DFT results

Ir1 Na6 O8 (P-1)
functional: DFT (r2SCAN)
states at the Fermi level per eV per atom of its element (Ir 5d): 1.40
states at the Fermi level per eV per atom of its element (O 2p): 0.33

In1 La1 Pt4 (F-43m)
functional: DFT (r2SCAN)
reflectance (450 nm): 55 %
reflectance (550 nm): 58 %
reflectance (633 nm): 55 %
reflectance (650 nm): 54 %